DFT results

Crystal, Space group, Functional, Result
NaFeTi3O8, Cm, r2SCAN+U, hole mass (along b) 2.5 m_e; hole mass (at 17° from the normal to the bc plane) 19 m_e; hole mass (at 17° from c) 23 m_e
Cl3I3Ti2, #6, r2SCAN+U+rVV10, hole mass (along b) 1.3 m_e; hole mass (at 5° from the normal to the ab plane) 28 m_e
Ba2CeZnS5, Cmc21, r2SCAN+rVV10, hole mass (along c) 0.78 m_e; hole mass (along a) 1.1 m_e; hole mass (along b) 26 m_e
SrBi2PdO6, R3, DFT-r2SCAN, hole mass (in the ab plane) 4.8 m_e; hole mass (along c) 5.0 m_e